First-principles data

compound, symmetry, system, theory, result
trigonal MoVC, "P3m1, No. 156", "Re_Mo defect, 25% Re", SOGGA11, DOS near EF (about ±0.4 eV) 0.531 states/eV per atom
tetragonal MoVTa4, "I4/mmm, No. 139", -, PBEsol, DOS near EF (about ±0.4 eV) 1.228 states/eV per atom; isotropic shear modulus μ (Hill approximation) 68.72 GPa; Young's modulus (Voigt–Reuss–Hill average) 186.3 GPa; highest zone-center phonon frequency of the computed cell 235.3 cm^-1; ΔE_mix vs. P4/mmm Ta2Mo and P4/mmm Ta2V 3.289 meV/atom; VRH Poisson's ratio 0.356
orthorhombic In2Al2SbTe3, "Imm2, No. 44", -, WC, DOS near EF (about ±0.4 eV) 0.345 states/eV per atom
orthorhombic Sr2CuO3 (distrontium copper trioxide), "Immm, No. 71", -, LDA, DOS near EF (about ±0.4 eV) 0.138 states/eV per atom
trigonal MoZrS2Te2, "P3m1, No. 156", -, r²SCAN-L, DOS near EF (about ±0.4 eV) 0.396 states/eV per atom
trigonal ordered Sr2.5Ca0.5Zn2Ga, "P3m1, No. 156", -, r2SCAN, DOS near EF (about ±0.4 eV) 0.608 states/eV per atom; ΔE_mix vs. P-3m1 Ca3Zn2Ga and P-3m1 Sr3Zn2Ga 7.200 meV/atom
tetragonal ZnCoZr2, "P4/mmm, No. 123", "Nb_Zr defect, 1 in 16", r2SCAN, DOS near EF (about ±0.4 eV) 0.596 states/eV per atom; total spin moment per cell 0.000 Bohr magnetons; highest spin moment of any atom 1.627 Bohr magnetons
WTa3Se8, -, "neutral Va_Se defect (site 3 of 4) in a sheet, 36-atom cell", MS-PBEl, DOS near EF (about ±0.4 eV) 0.449 states/eV per atom